DFT results

formula & symmetry & system & functional & surface energy γ [J/m²] \\
\hline
UAl & Cmcm & (130) surface & r²SCAN & 1.38 \\